First-principles data

Crystal	Theory	Remark	Result	experiment
Cmce CoGe2 (111)/P6_3mc AlN (10-10), fit 4	r2SCAN+rVV10 with HSE06 band edges	this method failed a lab check: a barrier's change between two metals on one substrate	electron barrier 2.36 eV; hole barrier 3.28 eV	-
P4_2/mnm TaO2 (100)/I4_1/a CaZnF4 (112)	r2SCAN+rVV10 with HSE06 band edges	this method failed a lab check: a barrier's change between two metals on one substrate	electron barrier 1.24 eV; hole barrier 6.59 eV	-
Pnma IrSi (010)/I4_1/amd NbBO4 (100)	r2SCAN+rVV10 with HSE06 band edges	this method failed a lab check: a barrier's change between two metals on one substrate	electron barrier 0.496 eV; hole barrier 3.81 eV	-
P-6m2 WC (10-10)/Immm LiC (101), fit 3	r2SCAN+rVV10 with HSE06 band edges	this method failed a lab check: a barrier's change between two metals on one substrate	electron barrier 3.54 eV; hole barrier 1.10 eV	-
I4/mcm Cr5B3 (112)/Pnnm Bi2O2S (011), fit 2	r2SCAN+rVV10 with HSE06 band edges	this method failed a lab check: a barrier's change between two metals on one substrate	electron barrier -0.736 eV; hole barrier 2.07 eV	-
P6_3/mmc MnBi (10-10)/Fm-3m Cs2PbCl6 (110)	r2SCAN+rVV10 with HSE06 band edges	this method failed a lab check: a barrier's change between two metals on one substrate	electron barrier 0.138 eV; hole barrier 2.28 eV	-
P-6m2 TaN (10-10)/F-43m LiZnN (110), fit 2	r2SCAN+rVV10 with HSE06 band edges	this method failed a lab check: a barrier's change between two metals on one substrate	electron barrier 0.621 eV; hole barrier 1.28 eV	-
Fm-3m ScAs (100)/F-43m GaP (100)	r2SCAN+rVV10 with HSE06 band edges	this method failed a lab check: a barrier's change between two metals on one substrate	electron barrier 1.77 eV; hole barrier 0.445 eV	-
Nb on AlP(110)	r2SCAN with HSE06 band edges	this method failed a lab check: a barrier's change between two contacts on one III–V crystal; this method failed a lab check: a barrier's change between two nitrides or other such compounds on Si or Ge	electron barrier 0.543 eV; hole barrier 1.72 eV	-
P6_3/mmc Ti3AlC2 (0001)/R3m MoS2 (0001)	r2SCAN+rVV10 with HSE06 band edges	this method failed a lab check: a barrier's change between two metals on one substrate	electron barrier 0.481 eV; hole barrier 0.930 eV	-
P4_2/mnm CrO2 (110)/Fd-3m Si (100)	r2SCAN+rVV10 with HSE06 band edges	this method failed a lab check: a barrier's change between two metals on one substrate	electron barrier 0.926 eV; hole barrier 0.190 eV	-
TiSi contact to InP (110)	r2SCAN with HSE06 band edges	this method failed a lab check: a barrier's change between two contacts on one III–V crystal; this method failed a lab check: a barrier's change between two nitrides or other such compounds on Si or Ge	electron barrier 0.207 eV; hole barrier 1.13 eV	-
P6/mmm HfB2 (11-20)/Pm-3m KMgF3 (100)	r2SCAN+rVV10 with HSE06 band edges	this method failed a lab check: a barrier's change between two metals on one substrate	electron barrier 3.78 eV; hole barrier 6.02 eV	-
I4/mmm Pt2Si(100) on Fdd2 Sr3P4(110)	r2SCAN+rVV10 with HSE06 band edges	this method failed a lab check: a barrier's change between two metals on one substrate	electron barrier 0.515 eV; hole barrier 0.985 eV	-
R-3m Bi (01-12)/Aea2 Si2CN4 (100)	r2SCAN+rVV10 with HSE06 band edges	this method failed a lab check: a barrier's change between two metals on one substrate	electron barrier 3.53 eV; hole barrier 2.24 eV	-
Ho0.6Al0.4O1.5 on top of GaN	r2SCAN with hybrid band edges	a learned potential made the glass; this method failed a lab check: barrier for electrons; 4f levels left out	electron barrier 1.82 eV	-
Im-3m Li (111)/Fddd RuGa2 (010)	r2SCAN+rVV10 with HSE06 band edges	this method failed a lab check: a barrier's change between two metals on one substrate	electron barrier 0.907 eV; hole barrier -0.318 eV	-
P21/m Ta2Se3(10-1) on Fm-3m Cs2PtCl6(100)	r2SCAN+rVV10 with HSE06 band edges	this method failed a lab check: a barrier's change between two metals on one substrate	electron barrier 1.05 eV; hole barrier 2.11 eV	-
Cmcm HfGe2 (010)/Pnma SrH2 (001), fit 3	r2SCAN+rVV10 with HSE06 band edges	this method failed a lab check: a barrier's change between two metals on one substrate	electron barrier 1.01 eV; hole barrier 3.20 eV	-
Fm-3m Al (111)/Fd-3m Si (111)	r2SCAN+rVV10 with HSE06 band edges	this method failed a lab check: a barrier's change between two metals on one substrate	electron barrier 0.501 eV; hole barrier 0.615 eV	Al on Si: Schottky barrier for electrons 0.69 eV (single crystal, film, (111) face, n-type, thick Al layer on cleaved 2x1 surface), Schottky barrier for holes 0.6 eV (p-type, approximate value)
C2/c Cu6Sn5 (100)/I4_1/amd TiO2 (101)	r2SCAN+rVV10 with HSE06 band edges	this method failed a lab check: a barrier's change between two metals on one substrate	electron barrier 0.228 eV; hole barrier 3.36 eV	-
Pm-3m NbRh3 (100)/I4/mmm Ba3In2O6 (001)	r2SCAN+rVV10 with HSE06 band edges	this method failed a lab check: a barrier's change between two metals on one substrate	electron barrier 0.313 eV; hole barrier 1.80 eV	-
P63/mmc Ta2AlC(0001) on R-3m RbHoSe2(0001)	r2SCAN+rVV10 with HSE06 band edges	this method failed a lab check: a barrier's change between two metals on one substrate; 4f levels left out	electron barrier 2.53 eV; hole barrier 0.0386 eV	-
Pd (111)/HfSiO4 (101) (zircon structure)	r2SCAN+rVV10 with HSE06 band edges	-	electron barrier 4.56 eV	-